Calculated properties

BaAgPTe4 (I-4, tetragonal); MGGAC; orientationally averaged effective hole mass (harmonic average): 0.609 m0; median of the optical transition energies: 4.657 eV
CoPtCu5 (R3m, rhombohedral), (0001) plane strained biaxially by +2.4%; r²SCAN; volume per atom: 13 Å³/atom
GdPdSn2 (P4/nmm); WC; electronic density of states near the Fermi level (within about 0.2 eV): 0.531 states/eV per atom; spin polarization near the Fermi level: -6.56 %; largest single-site spin moment (m_max): 7.195 μB
SnBiSe3 (R-3, rhombohedral), (0001) plane strained biaxially by -1.6%; vdW-DF2; volume per atom: 33 Å³/atom
Ti8Si2C3N (Cm, monoclinic), applied [001]–[010] shear of +4.5%; GGA-PBEsol; calculated energy band gap: 0.0 eV
NaLiZnO2 (P3m1, trigonal), -3.6% uniaxial deformation along [0001], cell otherwise fixed; HSE06; mean distance to the closest neighbouring atom: 2.032 Å; shortest O nearest-neighbour distance: 1.917 Å; largest O–ligand distance in the first coordination shell: 2.004 Å
purple plague (AuAl2) (Fm-3m, cubic), (111) plane strained biaxially by -1%; EAM (force field); strain-induced change in total energy: -3.689 meV per atom; average in-plane stress (σ_xx + σ_yy)/2 (tensile > 0): 2.137 GPa
LaY4 (I4/m, tetragonal); PET-OMat-S (machine-learned potential); Debye temperature from elastic constants: 184.7 K
ScTi2AlO6 (R3); r²SCAN; magnetic moment per atom: 0.2 μ_B/atom
TiV3C3 (R3m, rhombohedral), +3% (0001) biaxial strain, out-of-plane dimension fixed; GAM; electronic density of states near the Fermi level (within about 0.2 eV): 0.743 states/eV per atom; strain-induced change in total energy: 24.03 meV per atom; average in-plane stress (σ_xx + σ_yy)/2 (tensile > 0): 12.81 GPa
Tl2CaMn2Te4 (C2/m, monoclinic); HSE06; calculated energy band gap: 1.9 eV
TiNi3Al5 (Imm2); GGA-PBEsol; volume per atom: 15 Å³/atom
HfTa (Pm-3m), -0.75% biaxial strain in the (001) plane; GGA-PBEsol; calculated energy band gap: 0.0 eV
Ag2Co5Cu (Cmmm, orthorhombic); EAM (force field); volume per atom: 13 Å³/atom
CsIrF6 (R-3m, rhombohedral), +1.5% axial strain in the [0001] direction; MACE-MPA-0 (machine-learned potential); strain-induced change in total energy: 0.379 meV per atom; uniaxial stress (+ tensile, − compressive): 0.377 GPa
Mn2Ge (P6_3/mmc, hexagonal), spin-unpolarized; HSE06 (remark: doubtful: it includes the strain energy of another functional's geometry); energy relative to the FM-initialized state: 1999 meV per Mn atom
VRh (Pmma, orthorhombic); r2SCAN+SOC; formation energy from the elements: -0.4 eV atom⁻¹
CaGa4O7 (C2/c), +1.5% uniaxial strain along [010]; r²SCAN (remark: doubtful); orientationally averaged effective hole mass (harmonic average): 1.824 m0
CsRbPtH4 (I-4m2, tetragonal); PET-OMat-S (machine-learned potential); lowest q = 0 optical phonon frequency ν_opt (minus sign if imaginary): 56.91 cm-1
O'3-sodium nickel oxide (C2/m, monoclinic), (001) plane strained biaxially by +0.75%; r2SCAN+rVV10 (remark: doubtful: the gap is so narrow that the bands may be crossed or inverted); calculated energy band gap: 0.1 eV
CuAg7 (Fm-3m, cubic), +2% (100) biaxial strain, out-of-plane dimension fixed; GGA-PBEsol; electronic density of states near the Fermi level (within about 0.2 eV): 0.278 states/eV per atom; strain-induced change in total energy: 10.19 meV per atom; average in-plane stress (σ_xx + σ_yy)/2 (tensile > 0): 4.951 GPa
Y4FeRuCo2 (Pm, monoclinic), (010) plane strained biaxially by +0.75%; HSE06 (remark: doubtful: the cell isn't fully relaxed); magnetic moment per atom: 0.6 μ_B/atom
Yb2NiPdSb2 (P-4m2), on the lattice of Yb2PdPtSb2; SevenNet-l3i5 (machine-learned potential); Voigt–Reuss–Hill shear modulus: 19.20 GPa; E_Hill: 51.31 GPa; elastic stiffness coefficient c11: 80.77 GPa; elastic stiffness coefficient c12: 43.09 GPa; elastic stiffness coefficient c13: 34.08 GPa; elastic stiffness coefficient c33: 87.21 GPa
Li4MnTe4 (I-42m, tetragonal); PBEsol+DMFT; largest long-lived d-shell local moment in the paramagnetic state: 3.476 μB; largest unscreened (instantaneous) d-shell local moment: 3.679 μB
ScS2 (P21/c); GGA-PBEsol; average distance from the Sc site to its 9 nearest neighbors: 2.718 Å
InAs2Al2P5 (C222_1, orthorhombic); HSE06; calculated energy band gap: 0.8 eV
Np (P4/nmm), +3% biaxial strain in the (001) plane; CHGNet 0.3.0 (machine-learned potential) (remark: doubtful: it relaxed to a cell whose proportions differ from the given one's by over 8%; without LO-TO splitting); top zone-centre optical mode: 148 cm-1
Cs2NaRhF6 (Fm-3m, cubic); DD-r2SCANH; photon energy at which the absorption coefficient reaches 10 μm⁻¹: 10.50 eV; reflectance at 589 nm: 3.792 %; 589 nm refractive index: 1.484; k (589 nm): 0.000; 193 nm refractive index: 1.552; k (193 nm): 0.000
LuSe3 (Cmcm); vdW-DF2; electronic density of states near the Fermi level (within about 0.2 eV): 0.178 states/eV per atom
Ba3Ni2O6 (I4/mmm, tetragonal); GGA-PBEsol; electronic density of states near the Fermi level (within about 0.4 eV): 0.630 states/eV per atom; spin polarization near the Fermi level: -0.85 %; largest single-site spin moment (m_max): 0.553 μB
IrRu (P-3m1, trigonal); r²SCAN; crystallographic density D_x: 17.55 g cm⁻³; mean distance to the closest neighbouring atom: 2.658 Å; lattice parameter a: 2.719 Å; c lattice constant: 17.34 Å; average distance from the Ir site to its 12 nearest neighbors: 2.715 Å
ilmenite zinc metastannate, +1% uniaxial deformation along [0001], cell otherwise fixed; GGA-PBEsol; effective mass of electrons: 0.18 m0